DFT results

Q: What does DFT (PBEsol) give for D022 HfAl$_{3}$?
A: The constant-volume pressure rise per kelvin at 300 K from DFT-PBEsol is 3.42 MPa/K.

Q: What does DFT (PBEsol) give for half-Heusler TaFeSb?
A: The constant-volume pressure rise per kelvin at 300 K from DFT-PBEsol is 3.60 MPa/K and the absolute value of the mean linear thermal expansion coefficient at 300 K (PBEsol) is 6.3 ppm/°C.

Q: What does DFT (PBEsol) give for AcRu$_{2}$Si$_{2}$ in I4/mmm, #139?
A: The constant-volume pressure rise per kelvin at 300 K from DFT-PBEsol is 2.37 MPa/K and the absolute value of the mean linear thermal expansion coefficient at 300 K (PBEsol) is 7.2 ppm/°C.

Q: What does DFT (PBEsol) give for LiTi$_{3}$N$_{4}$ in C2/m, #12?
A: The constant-volume pressure rise per kelvin at 300 K from DFT-PBEsol is 6.34 MPa/K.

Task: estimate the DFT (PBEsol) result for TaW$_{2}$ in P$\bar{3}$m1, #164.
Answer: constant-volume pressure rise per kelvin at 300 K from DFT-PBEsol 4.09 MPa/K and absolute value of the mean linear thermal expansion coefficient at 300 K (PBEsol) 4.8 ppm/°C

Q: What does DFT (PBEsol) give for YbPdTl in P$\bar{6}$2m, #189?
A: The constant-volume pressure rise per kelvin at 300 K from DFT-PBEsol is 3.40 MPa/K.

Q: What does DFT (PBEsol) give for delta-YH2 in Fm-3m?
A: The constant-volume pressure rise per kelvin at 300 K from DFT-PBEsol is 1.68 MPa/K and the absolute value of the mean linear thermal expansion coefficient at 300 K (PBEsol) is 7.0 ppm/°C.

Q: What does DFT (PBEsol) give for HoTl in Pm$\bar{3}$m, #221?
A: The constant-volume pressure rise per kelvin at 300 K from DFT-PBEsol is 3.14 MPa/K and the PBEsol magnitude of the thermal pressure coefficient αK_T at T = 300 K is 3.14 MPa/K.